orthorhombic Co₂MnF₆ (space group Immm); r2SCAN+rVV10; E_form -2.4 eV/atom
monoclinic I (space group C2/m); r2SCAN+D3; E_form 0.0 eV/atom
tetragonal Gd₂S₃ (space group I4̄2d); r²SCAN; E_form -2.3 eV/atom
WRuB4 (space group Pmmn); GGA-PBE; E_form -0.3 eV/atom
tetragonal YFeN₂ (space group P4/mmm); r²SCAN; E_form -1.0 eV/atom
CoNiAl2 (space group Fm-3m); r²SCAN; E_form -0.6 eV/atom
tetragonal Sc₂Rh₅SiB₂ (space group P4/mbm); r²SCAN; E_form -1.0 eV/atom
monoclinic NaLi₂BeAlS₄ (space group Cc); r2SCANh; E_form -1.4 eV/atom
kamiokite (Fe₂Mo₃O₈); r2SCAN+U; E_form -1.8 eV/atom
tetragonal Er₂Re₃Si₃ (space group I4/m); r²SCAN; E_form -0.4 eV/atom
orthorhombic NaAuSb (space group Pnma); r²SCAN; E_form -0.4 eV/atom
orthorhombic AgHgOI (space group Pmma); r2SCAN+rVV10; E_form -0.3 eV/atom
tetragonal RbCu₂Sb₂ (space group I4/mmm); r2SCAN+rVV10; E_form -0.2 eV/atom
SnHPO3 (space group Cc); r2SCAN+rVV10; E_form -1.7 eV/atom
orthorhombic Cs₂AgTaTe₄ (space group Fddd); GGA-PBE; E_form -0.7 eV/atom
tetragonal Li₄SnS₄ (space group I4̄2m); r2SCAN+rVV10; E_form -1.1 eV/atom
SrCaP2Se6 (space group Pc); HSEsol; E_form -1.1 eV/atom
orthorhombic AgSH (space group Aem2); r²SCAN; E_form -0.1 eV/atom
olivine-type Mg₂SiS₄; r²SCAN; E_form -1.3 eV/atom
triclinic ZrNb₂Br₆ (space group P1̄), ISPIN = 1; r2SCAN+D4; E_form -1.2 eV/atom
rhombohedral CsCuF₆ (space group R3̄); HSE; E_form -1.4 eV/atom
tetragonal Fe₂CoIr (space group P4/mmm); r2SCAN+rVV10; E_form -0.2 eV/atom
Ta2Cu3Ga (space group P63/mmc); GGA-PBE; E_form -0.1 eV/atom
monoclinic TlF₂ (space group P2₁/c); r2SCAN+rVV10; E_form -2.0 eV/atom